r2SCAN meta-GGA predicts that an In atom (bonded to 5 O; 3.81 Å from the defect) at an O vacancy (charge +2; the missing O was bonded to 4 In; nearest metals In at 2.4 Å, In at 2.4 Å, In at 2.4 Å, In at 2.5 Å and In at 3.1 Å) in a-In2O3 (remark: not checked against measurements; a learned potential made the glass; without the cell's charged background, about 0.2 eV higher per unit of positive charge; with the core hole its sign may differ) has an In 1s binding energy shift in the initial-state approximation, relative to the In mean in the pristine film of -0.25 eV and an initial-state In 1s core-level binding energy shift relative to the same atom in the defect-free structure of 0.17 eV.